| crystal | system | functional | remark | binding energy per adsorbed HF relative to the pristine film (negative for favorable binding) [eV] |
|---|---|---|---|---|
| Pca2_1 Hf0.5Zr0.5O2 (101) slab in vacuum (8 cation layers) | polar axis along c, alternating Hf and Zr planes, 1 HF adsorbed per 37 Å² surface cell on each side | one-shot HSE06 on r2SCAN+rVV10 orbitals and geometries | not checked against measurements; includes the effect of the field from its faces' net charge; the bare film is only metastable; it may have no barrier to the lower form; only metastable | -2.804 |